Calculated properties

polar orthorhombic (Pca21) HfO2 with In on 12.5% of the cation sites and Ta on 12.5% of the cation sites, stress-free, one quasi-random Hf24In4Ta4O64 cell, single domain, axis 1 the long one and 3 along the polarization as counted from fluorite by r2SCAN meta-GGA (remark: not checked against measurements) => e33 -1.51 C m⁻², e31 -2.66 C m⁻², e32 -1.58 C m⁻², e15 -0.43 C m⁻², e24 0.58 C m⁻²
Hf0.5Zr0.5O2 (Pca2₁) doped with Ge at 6.25% of the cation sublattice, (001) film at -1% biaxial strain, one quasi-random Hf15Zr15Ge2O64 cell, single domain, axis 1 the long one and 3 along the polarization as counted from fluorite by r2SCAN+rVV10 (remark: not checked against measurements) => e33 -1.47 C m⁻², e31 -1.95 C m⁻², e32 -1.86 C m⁻², e15 -0.30 C m⁻², e24 0.81 C m⁻²
wurtzite AlN with Zn on 16.7% of the cation sites and Hf on 16.7% of the cation sites, stress-free, one quasi-random Al32Zn8Hf8N48 cell, single domain by r2SCAN meta-GGA (remark: not checked against measurements) => e33 2.03 C m⁻², e31 -0.63 C m⁻², e15 -0.28 C m⁻², effective piezoelectric stress coefficient e31,f of a clamped film -1.55 C m⁻²
polar orthorhombic (Pca21) HfO2 with La on 6.25% of the cation sites and Nb on 6.25% of the cation sites, (001) film at 0% biaxial strain, one quasi-random Hf28La2Nb2O64 cell, single domain, axis 1 the long one and 3 along the polarization as counted from fluorite by r2SCAN meta-GGA (remark: not checked against measurements) => e33 -1.50 C m⁻², e31 -2.33 C m⁻², e32 -1.55 C m⁻², e15 -0.36 C m⁻², e24 0.67 C m⁻²